AlO(OH) (Pmn21) by r2SCAN → crystallographic density Dx 3.54 g/cm^3, formation energy with respect to competing phases 26 meV per atom, cohesive energy (E_coh) 5.37 eV/atom [expt.: density 3.533 g/cm³ (δ)]
Y₄SiAs₃ (Pm-3m, no. 221) by r2SCAN → crystallographic density Dx 5.10 g/cm^3, formation energy with respect to competing phases 103 meV per atom, cohesive energy (E_coh) 5.20 eV/atom, DOS at the Fermi level 0.28 per eV per atom
Ti3IrN (I4/mcm) by PBE → crystallographic density Dx 8.50 g/cm^3, formation energy with respect to competing phases -25 meV per atom, cohesive energy (E_coh) 6.86 eV/atom, DOS at the Fermi level 0.44 per eV per atom
Li2O2 (Pnnm) by r2SCAN → crystallographic density Dx 2.15 g/cm^3, formation energy with respect to competing phases 34 meV per atom, cohesive energy (E_coh) 3.70 eV/atom [expt.: Li2O2 (P63/mmc): density 2.26 g/cm³]
Zn₃F₇ (Cmmm, no. 65) by r2SCAN+rVV10 → crystallographic density Dx 4.23 g/cm^3, formation energy with respect to competing phases 67 meV per atom, cohesive energy (E_coh) 3.42 eV/atom, DOS at the Fermi level 0.31 per eV per atom
Sr2Ca6P (Fm-3m) by r2SCAN → crystallographic density Dx 1.97 g/cm^3, cohesive energy (E_coh) 2.47 eV/atom, DOS at the Fermi level 0.69 per eV per atom
Ga₃InZn (I4mm, no. 107) by r2SCAN → crystallographic density Dx 6.66 g/cm^3, cohesive energy (E_coh) 2.43 eV/atom, DOS at the Fermi level 0.327 per eV per atom
stannite HgCu₂SiTe₄ by r2SCAN+rVV10 → crystallographic density Dx 6.53 g/cm^3, formation energy with respect to competing phases -5 meV per atom, cohesive energy (E_coh) 3.11 eV/atom [expt.: density 6.5416 g/cm³ (tetragonal, calculated from X-ray cell)]
BiBa₂N (Cmcm, no. 63) by r2SCAN+rVV10 → crystallographic density Dx 6.79 g/cm^3, formation energy with respect to competing phases 297 meV per atom, cohesive energy (E_coh) 3.68 eV/atom, DOS at the Fermi level 0.22 per eV per atom
AlGa₂KF₆ (Fm-3m, no. 225) by r2SCAN → crystallographic density Dx 3.41 g/cm^3, formation energy with respect to competing phases 256 meV per atom, cohesive energy (E_coh) 4.26 eV/atom
ordered Ga₀.₇₅Al₀.₂₅ (Pm-3m, no. 221) by r2SCAN → crystallographic density Dx 5.71 g/cm^3, formation energy with respect to competing phases 132 meV per atom, DOS at the Fermi level 0.45 per eV per atom
LiDyPb2 (P4/mmm) by r2SCAN → crystallographic density Dx 9.62 g/cm^3, formation energy with respect to competing phases 90 meV per atom, DOS at the Fermi level 0.55 per eV per atom
rock-salt potassium hydride by r2SCAN → crystallographic density Dx 1.47 g/cm^3 [expt.: density 1.43 g/cm³ (B1)]
AlKSiS₄ (I222, no. 23) by r2SCAN+rVV10 → crystallographic density Dx 2.10 g/cm^3, cohesive energy (E_coh) 4.36 eV/atom
SCl₂Br₂ (P2/c, no. 13) by r2SCAN+rVV10 → crystallographic density Dx 3.00 g/cm^3, cohesive energy (E_coh) 1.89 eV/atom
half-Heusler BiMgLi by r2SCAN → crystallographic density Dx 5.13 g/cm^3, cohesive energy (E_coh) 2.40 eV/atom
GeO₂ (germanium(IV) oxide) (I-42d, no. 122) by r2SCAN+rVV10 → crystallographic density Dx 3.74 g/cm^3, formation energy with respect to competing phases 133 meV per atom, cohesive energy (E_coh) 5.02 eV/atom [expt.: GeO2 (phase not stated): density 4.28 g/cm³, cohesive energy 340.9 kcal/mol (atomization energy per formula unit)]
Ag₆PdNa (Fm-3m, no. 225) by PBE → crystallographic density Dx 9.02 g/cm^3, formation energy with respect to competing phases 30 meV per atom, cohesive energy (E_coh) 2.53 eV/atom, DOS at the Fermi level 0.25 per eV per atom
WTaCa₂N₄ (P-6m2, no. 187) by r2SCAN → crystallographic density Dx 8.98 g/cm^3, formation energy with respect to competing phases 47 meV per atom, cohesive energy (E_coh) 6.13 eV/atom, DOS at the Fermi level 0.23 per eV per atom
CaNi3Zn2 (P-62m) by r2SCAN → crystallographic density Dx 6.56 g/cm^3, formation energy with respect to competing phases -17 meV per atom, cohesive energy (E_coh) 3.42 eV/atom, DOS at the Fermi level 0.45 per eV per atom
NaKCs (Imma, no. 74) by r2SCAN+rVV10 → crystallographic density Dx 1.49 g/cm^3, formation energy with respect to competing phases 14 meV per atom, cohesive energy (E_coh) 0.93 eV/atom, DOS at the Fermi level 0.76 per eV per atom
InS (indium(II) sulfide) (I4/mmm, no. 139) by r2SCAN → crystallographic density Dx 5.46 g/cm^3, formation energy with respect to competing phases 44 meV per atom, cohesive energy (E_coh) 3.34 eV/atom [expt.: InS (Pnnm): density 5.18 g/cm³]
ordered SrGa₁.₂₅Al₀.₇₅O₄ (P1, no. 1) by r2SCAN → crystallographic density Dx 4.33 g/cm^3, formation energy with respect to competing phases 8 meV per atom, cohesive energy (E_coh) 5.55 eV/atom
NaTlCr2O8 (I-4) by r2SCAN → crystallographic density Dx 5.38 g/cm^3, formation energy with respect to competing phases 43 meV per atom, cohesive energy (E_coh) 4.35 eV/atom
Rb2AgBiF6 (Fm-3m) by r2SCAN+rVV10 → crystallographic density Dx 5.14 g/cm^3, formation energy with respect to competing phases 73 meV per atom, cohesive energy (E_coh) 3.73 eV/atom
SnSc₂B₂ (R-3m, no. 166) by r2SCAN → crystallographic density Dx 5.08 g/cm^3, cohesive energy (E_coh) 5.48 eV/atom, DOS at the Fermi level 0.588 per eV per atom
CsTaP₂O₈ (P-3, no. 147) by r2SCAN+rVV10 → crystallographic density Dx 4.33 g/cm^3, formation energy with respect to competing phases -23 meV per atom, cohesive energy (E_coh) 5.97 eV/atom
BiNaO₂ (C2/c, no. 15) by r2SCAN → crystallographic density Dx 7.06 g/cm^3, cohesive energy (E_coh) 3.74 eV/atom
Ni4Si3P9 (R3) by r2SCAN → crystallographic density Dx 4.17 g/cm^3, formation energy with respect to competing phases 39 meV per atom, cohesive energy (E_coh) 4.28 eV/atom, DOS at the Fermi level 0.34 per eV per atom
Ni₃SbH (Pm-3m, no. 221) by r2SCAN → crystallographic density Dx 9.45 g/cm^3, formation energy with respect to competing phases 26 meV per atom, cohesive energy (E_coh) 3.85 eV/atom, DOS at the Fermi level 0.60 per eV per atom
Os₈Y₃B₆ (Fmmm, no. 69) by PBE → crystallographic density Dx 13.20 g/cm^3, formation energy with respect to competing phases 40 meV per atom, cohesive energy (E_coh) 7.27 eV/atom, DOS at the Fermi level 0.67 per eV per atom
SrS2 (C2/c) by r2SCAN → crystallographic density Dx 3.27 g/cm^3, formation energy with respect to competing phases 26 meV per atom